Crystal	System	Method	Remark	Result
2D In<sub>2</sub>Se<sub>3</sub> (monolayer, structure type α-In<sub>2</sub>Se<sub>3</sub>)	+1% in-plane biaxial strain, coherent polarization reversal, lattice parameters held fixed	r2SCAN+rVV10	not checked against measurements	switching barrier 45.87 meV per 5-atom cell
amorphous InGaZnO<sub>4</sub> generated with a cooling rate of 270 K/ps	O atom (bonded to 1 Ga and 2 Zn; 2.77 Å from the defect) at an O vacancy (charge +2; the missing O was bonded to 1 In, 1 Ga and 1 Zn; nearest metals Zn at 2.0 Å, In at 2.3 Å, Ga at 2.5 Å, Zn at 3.1 Å and In at 3.3 Å)	HSE06 on r2SCAN geometries	such values missed their lab check; a learned potential made the glass	¹⁷O QCC (C_Q) 4.86 MHz
a-In-Ga-O (cation ratio In:Ga = 1:2)	O atom (bonded to 2 In and 1 Ga; 3.52 Å from the defect) at interstitial H (charge -1; as a hydroxyl; nearest metals In at 2.4 Å, In at 2.7 Å, In at 2.7 Å, In at 2.8 Å and In at 3.0 Å)	r²SCAN	not checked against measurements; a learned potential made the glass; it may ionize in a larger cell; metals trap two of the electrons, and in HSE06 such forms are almost never as stable as charge +1; includes a lasting rearrangement of the glass; without the cell's charged background, about 0.2 eV higher per unit of positive charge; with the core hole its sign may differ	initial-state oxygen 1s core-electron binding energy minus its mean value in the film without defects 0.04 eV; initial-state chemical shift of the O 1s XPS binding energy from the same atom's defect-free value 0.04 eV
amorphous multicomponent oxide with In, Ga and Zn cations in a mole ratio of 4:2:3	In atom (bonded to 5 O at 2.09 to 2.18 Å), undefected host, quenched structure no. 1	r²SCAN	such values missed their lab check, which had only other elements; a learned potential made the glass	¹¹⁵In C_Q 202 MHz; EFG asymmetry parameter η 0.17
gaseous W(C6H6)	name: (benzene)tungsten	PBE0-D3(BJ)//ωB97X-D3(BJ)	not checked against measurements; a ground state's spin is unsure	vertical ionization energy 5.95 eV; IP_ad 5.93 eV; EA (vertical) 0.80 eV; adiabatic electron affinity (EA_a) 0.84 eV; VDE (anion) 0.82 eV
a-In-Zn-O (cation ratio In:Zn = 1:5)	Zn atom (bonded to 5 O; 3.31 Å from the defect) at interstitial H (charge -1; as H on metal; nearest metals Zn at 1.6 Å, Zn at 1.7 Å, Zn at 2.4 Å, Zn at 2.6 Å and Zn at 3.1 Å)	HSE06 on r2SCAN geometries	such values missed their lab check; a learned potential made the glass; usually not the lowest form at this charge	⁶⁷Zn C_Q 22.4 MHz
the reaction WO2Cl2(g) + 5 SiH3CH3(g) → WSi2(s) + SiCl2(g) + 2 SiO(g) + 15/2 H2(g) + 5 CH3(g)	-	rev-vdW-DF2	this method missed its lab check, putting depositions too far uphill	ΔE<sub>el</sub> for the reaction 12.92 eV; reaction free energy at 200 °C with each gas at 1 bar 6.25 eV; reaction free energy at 300 °C with each gas at 1 bar 5.05 eV; reaction free energy at 400 °C with each gas at 1 bar 3.83 eV
the fcc Rh(111) / L10 TiAl(101) junction	listed from the bottom up, matched at 13:6 surface cells, strained by up to 1%, each crystal's close-packed rows turned from the last one's by 16°	RPBE	the same calculation in r2SCAN missed its lab check; an idealized interface	work of adhesion between the lower Rh and the upper TiAl 4.06 J m⁻²
pristine (111) facet of Au	ordered monolayer of the thiol C2H6S (R-SH → RS* + ½ H2, R = ethyl), surface density 4.58 molecules per nm², 1 in each cell	r2SCAN+rVV10 on rev-vdW-DF2 geometries	not checked against measurements; without the herringbone reconstruction	bare-surface work function Φ<sub>0</sub> 5.25 eV
glassy phosphosilicate network of composition Si<sub>32</sub>P<sub>4</sub>O<sub>74</sub> with 0.125 P atoms per Si	reaction P=O + NH3 → P(NH2)-OH of one molecule with one P=O bond, at one 1.45 Å bond picked for a low transition state and for a low product, with the attacked P bonded to 4 O, and the double bond's O to 1 P	r2SCAN+rVV10	not checked against measurements; the glass is a bond-switching model; other bonds change too	energy of the pre-reaction complex relative to the gas-phase molecule and the bare glass -0.78 eV
reaction H2* → 2 H* on Si-terminated tetragonal MoSi2(112) precovered with 14.5 O per nm²	1.24 nm² surface supercell	r2SCAN+rVV10//rev-vdW-DF2	the same calculation in rev-vdW-DF2 missed its lab check on clean surfaces' barriers; the layer has a lower arrangement that the search missed; the surface itself rearranges; may include a further rebuilding of the surface; it binds differently on the clean surface	E<sub>TS</sub>(covered) − E<sub>TS</sub>(clean), both relative to the gas phase 0.48 eV
TiHNF on the N/Ti-terminated (100) surface of TiN	-	optB88-vdW//rev-vdW-DF2	the same calculation in rev-vdW-DF2 missed its lab check	formation energy w.r.t. Ti(s) + HF(g) + NH<sub>3</sub>(g) + H<sub>2</sub>(g) -2.89 eV